Calculated properties

Q: What does r²SCAN + T-matrix and Boltzmann transport give for the P_i defect in zinc-blende silicon carbide (charge +5, no free-carrier scattering, 1e20 defects/cm³, 300 K, relaxation-time approximation) (remark: this method missed its lab check on dopants that give free carriers; the defect's scattering is probably a little low; may not be converged in the phonon mesh)?
A: The phonon frequency (below which 50% of the heat is carried) is 2.8 THz and the phonon mean free path (below which 50% of the heat is carried) is 1200 nm.